* gas-phase reaction Cu(acac)(C2Me2) → Cu(acac) + butyne, C2Me2: 2-butyne, acac: acetylacetonato, butyne: 2-butyne: a collision-limit estimate on ωB97M-V//PBE0-D3(BJ) (remark: not checked against measurements) log10 of the upper limit to the high-pressure-limit rate constant (s⁻¹) at 200 °C 2.3, log10 of the upper limit to the high-pressure-limit rate constant (s⁻¹) at 300 °C 5.2, log10 of the upper limit to the high-pressure-limit rate constant (s⁻¹) at 400 °C 7.2
* the aqueous equilibrium [Ru(H2O)6]²⁺ + C2O4²⁻ ⇌ [Ru(C2O4)(H2O)4] + 2 H2O, ligand, in any protonation state: oxalate: ωB97M-V/SMD//B3LYP-D4 with 12 explicit outer waters (remark: this method missed its lab check; the method's mean absolute error on like measurements is 1.8 log units; a structure keeps a stray imaginary mode) log K for binding at 25 °C 6.6, ΔG°_rxn(25 °C) -37.4 kJ/mol